Simulation summary

At the SevenNet-0 (machine-learned potential) level, a neutral iron vacancy (V_Fe) (next to 4 Ni, 4 Pd and 4 Pt) in Fe2Pt2PdNi3 (space group P4mm, No. 99) (32-atom simulation cell, with respect to the elemental phases) shows an E_form of 1.2 eV. According to PBEsol, MgCu2Zn4 (space group R-3m, No. 166) has a bulk elastic modulus of 82 GPa. At the PBEsol level, V4AuCuC2 (space group P-6m2, No. 187) shows a bulk elastic modulus of 202 GPa. At the HISS level, a neutral scandium antisite on the aluminum site (Sc_Al) (6-fold site) in Sc3NiAl5 (space group P31m, No. 157) (simulation box of 27 atoms) shows an average DOS within approximately ±0.4 eV of the Fermi level of 0.297 states/eV per atom. According to PET-MAD-S 1.6 (machine-learned potential), a lutetium-for-zirconium substitution (Lu_Zr) in rock-salt zirconium nitride (on 1 of 27 sublattice sites) has a substitution energy of -0.5 eV. At the r2SCAN level, the (10-10) face of KRhTe2 (space group P-3m1, No. 164) (10.6 Å slab) shows an E_surf of 0.4 J m⁻². At the HSE06 level, the (001) face of LaAs2 (lanthanum diarsenide) (space group P21/c, No. 14) (5.1 Å slab) shows an E_surf of 1.0 J m⁻². At the MACE-MPA-0 (machine-learned potential) level, Mg2YCu2Ge2 (space group R-3m) shows a lowest q = 0 optical phonon frequency ν_opt (minus sign if imaginary) of 72.17 cm-1.